Calculated properties

Formula & Symmetry & Case & Theory & Remark & Result \\
\hline
aqueous [CrCl3(H2O)3] & - & octahedral, quartet & B3LYP-D4/C-PCM with 12 explicit outer waters & - & mean Cr–Cl bond distance 2.362 angstrom; mean Cr–O(H2O) bond length 2.037 angstrom; hydrogen-bond number N_HB (donor: solute, acceptor: outer waters) 6; count of accepted hydrogen bonds from outer-sphere water 7 \\
(-1 1 0)/(0 0 -1) asymmetric [110] tilt boundary with a misorientation of 90.0° in CsCl-structured NiAl & - & - & r2SCAN & - & largest Voronoi-vertex distance to the nearest nucleus 2.09 angstrom \\
Pca2₁ HfO2 with 6.25% Ce on the cation sites & - & (001) film, biaxial strain ε = +1%, one quasi-random cation arrangement in a Hf30Ce2O64 cell & HSE06 on r2SCAN+rVV10 geometries & not checked against measurements & computed energy band gap (counting any defect levels) 3.9 eV \\
COH* → CO* + H* on the Si-terminated CoSi2(111) surface & - & - & rev-vdW-DF2 & this method missed its lab check & activation energy from the adsorbed reactant 0.52 eV \\
atomic F adsorbed on α-cristobalite SiO2(101) with 4.9 single silanols per nm² & - & adsorbate surface density 0.61 × 10¹⁸ m⁻² & r2SCAN+rVV10 & at best metastable, as a reacted form is lower in r2SCAN+rVV10; a bond of the surface opens & adsorbate net charge from Bader analysis -0.87 e; adsorbate-induced shift of the vacuum level -0.06 eV; magnitude of the net Hirshfeld spin moment on the adsorbate 0.00 μ_B \\
indium gallium zinc oxide & P2/m & defect pair of Sn replacing Ga and N replacing O, Ga and Zn ordered in rows, charge +1, spin 1/2, on the O site with 2 Ga and 2 Zn at a mean 2.03 Å, about C1 symmetry, nucleus: Zn with 3 O at 1.95 to 1.99 Å and 1 N at 1.98 Å, 1.98 Å from the atom with the most spin & HSE06 & the isotropic part lacks core polarization & smallest-magnitude principal value of the ⁶⁷Zn hyperfine tensor -17.5 MHz; ⁶⁷Zn HFC tensor eigenvalue of intermediate magnitude -18.6 MHz; ⁶⁷Zn HFC tensor eigenvalue of greatest magnitude -22.2 MHz \\
protonolysis reaction WCl6(g) + N2H4(g) → W(NH2NH)Cl5(g) + HCl(g) & - & - & ωB97X-D3(BJ) & - & newly formed W–N bond distance in product 1 2.00 angstrom; W–N Mayer bond order in the first product (new bond) 1.57; Hirshfeld partial charge on the W atom of the first product 0.54 e; new H–Cl bond length in the second product 1.28 angstrom; H–Cl Mayer bond order in the second product (new bond) 0.99 \\
dangling bond on a Ga atom back-bonded to two As and one O, near the interface between Al2O3 and GaAs(001) terminated by Ga & - & 0.5 Å into the GaAs from interface 2, the lower cation-terminated (001) face of GaAs against Al2O3, total charge 0, reaction: Ga-H → bare Ga + H on a nearby anion & RPBE + transition-state theory with a kT/h prefactor & one path at one site in one model; not checked against measurements & base-10 logarithm of the zero-point-corrected forward rate in s⁻¹ at 125 °C -3.6; base-10 logarithm of the zero-point-corrected forward rate in s⁻¹ at 400 °C 3.4 \\
the reaction CCHCC* → CHC* + C2* on Ir(211) & - & - & non-spin-polarized r2SCAN+rVV10//rev-vdW-DF2 & the same calculation in rev-vdW-DF2 missed its lab check; these minima needn't be the lowest & forward E_b with the local minimum just ahead of the TS on the path as initial state 0.587 eV; reverse barrier height measured from the first local minimum past the saddle point 0.829 eV \\
reaction HCOOH* → HCO* + OH* on Ru(10-15) precovered with 0.6 cymene per nm² & - & 1.69 nm² cell, cymene: p-cymene & harmonic transition-state theory on RPBE//rev-vdW-DF2 & the search may have missed a lower arrangement of the layer; any barrier to entering the layer is left out & log10 of the probability of reaction per impinging gas molecule at 300 °C, provided the layer does not block it -4.8 \\
vanadium disilicide & P6_222 & free-standing 0.74 nm thick (10-10) film, [1-210] transport at 300 K, 11-atomic-layer slab with two Si-terminated surfaces, each cleaved 0.64 Å above the underlying Si layer, from projections onto atom-centered spheres & r2SCAN & - & G_layer/G_total (ballistic, layer 1 from the top, Si) 7.0 %; G_layer/G_total (ballistic, layer 2 from the top, Si) 1.6 %; G_layer/G_total (ballistic, layer 3 from the top, V) 25.5 %; G_layer/G_total (ballistic, layer 4 from the top, Si) 1.4 %; G_layer/G_total (ballistic, layer 5 from the top, Si) 1.2 %; G_layer/G_total (ballistic, layer 6 from the top, V) 18.1 % \\
chlorinated α-Al2O3(0001), with 5.1 terminal Cl and 5.1 bridging OH per nm² & - & surface O atom (bonded to 3 Al; 2.8 Å below the surface's top heavy atom; one of 14 alike) & r2SCAN+rVV10 & - & d_min(O–Al) 1.75 angstrom; maximum O–Al bond length 1.86 angstrom \\